First-principles data

HSEsol run on AuBi (space group P63/mmc), (10-10) surface, 11.9 Å film finished: theoretical band gap = 0.0 eV
DFT (PBEsol) run on Ga2Ag7Mg3 (space group #139), V_Mg⁰ defect (12-fold site), 24-atom supercell finished: electronic density of states near the Fermi level (within about 0.4 eV) = 0.290 states/eV per atom